DFT results

We ran DFT-r2SCAN on Y2Rh5Ga2Bi (space group P4/mbm) and found that its absorption of a small sphere in water (400 to 700 nm) is 16 μm²/μm³ and its absorption of a small sphere in water (700 to 1350 nm) is 4.4 μm²/μm³.
We ran DFT-r2SCAN on Sc₄MgAg₅ (space group P4/mmm) and found that its absorption of a small sphere in water (400 to 700 nm) is 27 μm²/μm³ and its absorption of a small sphere in water (700 to 1350 nm) is 8.3 μm²/μm³.
We ran DFT-r2SCAN on Hf₂Pt₃Zn₂ (space group C2/m) and found that its absorption of a small sphere in water (400 to 700 nm) is 18 μm²/μm³ and its absorption of a small sphere in water (700 to 1350 nm) is 5.2 μm²/μm³.
When AgCu₂SiSe₄ (space group I4̄2m) is calculated with DFT-r2SCAN, the absorption of a small sphere in water (400 to 700 nm) is 3.2 μm²/μm³ and the absorption of a small sphere in water (700 to 1350 nm) is 16 μm²/μm³.
We ran DFT-r2SCAN on La4Pd2O (space group I4/mmm) and found that its absorption of a small sphere in water (400 to 700 nm) is 23 μm²/μm³ and its absorption of a small sphere in water (700 to 1350 nm) is 8.6 μm²/μm³.
When Ca2Au2GaAl3 (space group Cm) is calculated with DFT-r2SCAN, the absorption of a small sphere in water (400 to 700 nm) is 13 μm²/μm³ and the absorption of a small sphere in water (700 to 1350 nm) is 6.6 μm²/μm³.
When Y₃Pd₂Ga₇ (space group Cmmm) is calculated with DFT-r2SCAN, the absorption of a small sphere in water (400 to 700 nm) is 20 μm²/μm³ and the absorption of a small sphere in water (700 to 1350 nm) is 4.1 μm²/μm³.
We ran DFT-r2SCAN on Cu4Zn5Ga (space group C2/m) and found that its absorption of a small sphere in water (400 to 700 nm) is 15 μm²/μm³ and its absorption of a small sphere in water (700 to 1350 nm) is 2.4 μm²/μm³.
We ran DFT-r2SCAN on La₄Ni₂Ag (space group Cmcm) and found that its absorption of a small sphere in water (400 to 700 nm) is 21 μm²/μm³ and its absorption of a small sphere in water (700 to 1350 nm) is 5.1 μm²/μm³.
We ran r²SCAN+rVV10 on LaTe₂ (space group Pma2) and found that its absorption of a small sphere in water (400 to 700 nm) is 12 μm²/μm³ and its absorption of a small sphere in water (700 to 1350 nm) is 5.8 μm²/μm³.
We ran DFT-r2SCAN on Sc₅Ir₄Al (space group P4/mmm) and found that its absorption of a small sphere in water (400 to 700 nm) is 19 μm²/μm³ and its absorption of a small sphere in water (700 to 1350 nm) is 4.6 μm²/μm³.
When TiNi₉Ga₂ (space group P4/mmm) is calculated with DFT-r2SCAN, the absorption of a small sphere in water (400 to 700 nm) is 13 μm²/μm³ and the absorption of a small sphere in water (700 to 1350 nm) is 2.4 μm²/μm³.